formula; symmetry; case; theory; remark; energy relative to the unstrained cell [meV/atom]; uniaxial stress, positive in tension [GPa]
ordered Ba₀.₅Ca₀.₅TiO₃; #25; +4.5% uniaxial strain parallel to [010]; rigid-ion Morse (force field); doubtful; 10.66; 5.967